Computed values

formula & system & method & remark & result \\
\hline
wurtzite ZnO(0001) film sandwiched between two Cu(111) electrodes under short-circuit boundary conditions & film thickness 8 cation planes, face-centered cubic copper strained in-plane to match the film, atomically sharp interfaces, single-domain state & PBEsol on r2SCAN+rVV10 geometries & the same calculation in r2SCAN+rVV10 missed its lab check; sensitive to the k-mesh; a band edge is near the Fermi level in r2SCAN+rVV10, so carriers may spill into the film; includes any change in the interface's bonding & change in the electron barrier on polarization switching (pointing away from the electrode minus toward it) -0.41 eV \\
short-circuited Rh/o-Hf$_{0.5}$Zr$_{0.5}$O$_{2}$/Rh heterostructure (polar Pca2_1 phase, all layers (111)-oriented) & 6 cation planes thick, ordered alloy, fcc Rh strained to fit the film, abrupt single-domain model, polarization counted from cubic fluorite, with 1/2 N added for each outermost cation at its top interface, at the top electrode & PBEsol on r2SCAN+rVV10 geometries & the same calculation in r2SCAN+rVV10 missed its lab check; includes any change in the interface's bonding & change in the electron barrier on polarization switching (pointing away from the electrode minus toward it) 0.32 eV \\
zero-bias MIM junction of FE Hf$_{0.5}$Zr$_{0.5}$O$_{2}$(001) (Pca2_1) with Mo(110) on both sides & film: ordered alloy of 8 cation planes, biaxial strain: -2%, electrodes: bcc Mo strained to the film, interfaces: abrupt, single domain, P reference: cubic fluorite & LDA on r2SCAN+rVV10 geometries & the same calculation in r2SCAN+rVV10 missed its lab check; includes any change in the interface's bonding & change in the electron barrier on polarization switching (pointing away from the electrode minus toward it) -0.24 eV \\
short-circuited CoSi$_{2}$/o-Hf$_{0.5}$Zr$_{0.5}$O$_{2}$/CoSi$_{2}$ heterostructure (polar Pca2_1 phase, Si-terminated electrodes, all layers (001)-oriented) & t = 8 cation layers, ordered alloy, fluorite CoSi$_{2}$ strain-matched to the film, abrupt monodomain model, P = 0 for cubic fluorite & r2SCAN+rVV10 & this method missed its lab check; the electrode is strained by up to 5.1%; includes any change in the interface's bonding & change in the electron barrier on polarization switching (pointing away from the electrode minus toward it) 0.04 eV; effective screening length 0.003 Å \\
wurtzite AlN(0001) film sandwiched between two Pt(111) electrodes under short-circuit boundary conditions & 8 cation planes thick, fcc Pt strained to fit the film, abrupt single-domain model, with 1 N added for each outermost cation at its top interface, at the top electrode & PBEsol on r2SCAN+rVV10 geometries & the same calculation in r2SCAN+rVV10 missed its lab check; an electrode reconstructed; includes any change in the interface's bonding & change in the electron barrier on polarization switching (pointing away from the electrode minus toward it) 1.63 eV \\
a shorted capacitor of polar (Pca21) ZrO2 (001) between WSi2(110) electrodes & 8 cation planes thick, tetragonal WSi2 strained to fit the film, abrupt single-domain model, polarization counted from cubic fluorite & PBEsol on r2SCAN+rVV10 geometries & the same calculation in r2SCAN+rVV10 missed its lab check; the electrode is strained by up to 7.2%; includes any change in the interface's bonding & change in the electron barrier on polarization switching (pointing away from the electrode minus toward it) -1.00 eV \\
a shorted capacitor of polar (Pca21) Hf0.5Zr0.5O2 (001) between Ti-ended TiN(111) electrodes & 8 cation planes thick, ordered alloy, rock-salt TiN strained to fit the film, abrupt single-domain model, polarization counted from cubic fluorite, with La in place of all the outermost cations and 1/2 O removed for each outermost cation at its top interface, at the top electrode & RPBE on r2SCAN+rVV10 geometries & the same calculation in r2SCAN+rVV10 missed its lab check; sensitive to spin; includes any change in the interface's bonding & change in the electron barrier on polarization switching (pointing away from the electrode minus toward it) 0.78 eV \\
short-circuited HfN(111)/Hf$_{0.5}$Zr$_{0.5}$O$_{2}$(001)/HfN(111) capacitor with a polar Pca2_1 film and Hf-terminated electrodes & single-domain ordered-alloy slab with 8 cation planes, rock-salt-structured HfN strained to match it, abrupt contacts, P = 0 for cubic fluorite & LDA on r2SCAN+rVV10 geometries & the same calculation in r2SCAN+rVV10 missed its lab check; the electrode is strained by up to 5.3%; includes any change in the interface's bonding & change in the electron barrier on polarization switching (pointing away from the electrode minus toward it) 0.45 eV \\
a shorted capacitor of polar (Pca21) Hf0.5Zr0.5O2 (001) between W(110) electrodes & 8 cation planes thick, ordered alloy, bcc W strained to fit the film, abrupt single-domain model, polarization counted from cubic fluorite, with Mo in place of all the outermost cations and 1 O added for each outermost cation at its top interface, at the bottom electrode & PBEsol with a finer k-mesh on r2SCAN+rVV10 geometries & the same calculation in r2SCAN+rVV10 missed its lab check; sensitive to spin; includes any change in the interface's bonding & change in the electron barrier on polarization switching (pointing away from the electrode minus toward it) -0.42 eV \\
tetragonal (P4mm) PbTiO$_{3}$(001) sandwiched between RuO$_{2}$-terminated SrRuO$_{3}$(001) electrodes under short-circuit conditions & 17 cation planes thick, ending in PbO, cubic perovskite SrRuO3 strained to fit the film, abrupt single-domain model, with Ca in place of all the outermost cations at its top interface, at the bottom electrode & r2SCAN+rVV10 & this method missed its lab check; sensitive to spin; a band edge is near the Fermi level in r2SCAN+rVV10, so carriers may spill into the film; includes any change in the interface's bonding & change in the electron barrier on polarization switching (pointing away from the electrode minus toward it) 1.18 eV; effective screening length 0.086 Å \\
(0001)-oriented wurtzite-type Zn$_{0.67}$Mg$_{0.33}$O between W-terminated WN(0001) electrodes at zero bias & 8 cation layers, ordered alloy with the minority cation in zigzag chains, NiAs-structure WN electrodes strained to the film's in-plane lattice, single domain & PBEsol on r2SCAN+rVV10 geometries & the same calculation in r2SCAN+rVV10 missed its lab check; an interface reacted; carriers spilled into the film in r2SCAN+rVV10, so barriers and fields reflect a pinned band edge, not the interface; includes any change in the interface's bonding & change in the electron barrier on polarization switching (pointing away from the electrode minus toward it) 0.16 eV \\
wurtzite Al$_{0.67}$Sc$_{0.33}$N(0001) film sandwiched between Ti-terminated TiN(111) electrodes under short-circuit conditions & 8 cation planes thick, ordered alloy with zigzag chains of the rarer cation, rock-salt TiN strained to fit the film, abrupt single-domain model, with Mo in place of the metal of the electrode's first plane at its top interface, at the top electrode & PBEsol with a finer k-mesh on r2SCAN+rVV10 geometries & the same calculation in r2SCAN+rVV10 missed its lab check; the electrode is strained by up to 5.6%; an electrode reconstructed; includes any change in the interface's bonding & change in the electron barrier on polarization switching (pointing away from the electrode minus toward it) -0.74 eV \\